Computed values

CdClF in R3̄m, No. 166 / r2SCAN meta-GGA / net moment 0.00 μB per atom
Sr₄Ta₂O₉ (strontium tantalum oxide) in P321, No. 150 / HSE06 hybrid DFT / net moment 0.00 μB per atom
intermetallic Ba₄Hg₅In₃ in Pm, No. 6 / r2SCAN meta-GGA / net moment 0.00 μB per atom
Li3Cu2SbO6 in C2/m / r2SCAN meta-GGA / net moment 0.00 μB per atom